formula  symmetry  case  method  volume [Å³/atom]
monoclinic Ba1 Pb1 S4 Sn2  C2/m  +1% biaxial strain parallel to (010)  DFT (PBEsol)  26.9
orthorhombic ordered Hf0.8Zr0.2N  Immm  -  PET-MAD-S 1.6 (machine-learned potential)  11.7